Task: estimate the r²SCAN result for mode I cleavage on (10-10) in SiO2 [P3121] (α-quartz, cut through a 0.61 Å interplanar gap, terminations Si and O) (remark: not checked against measurements).
Answer: peak traction (in rigid separation) 58.0 GPa and opening at the peak traction 0.72 Å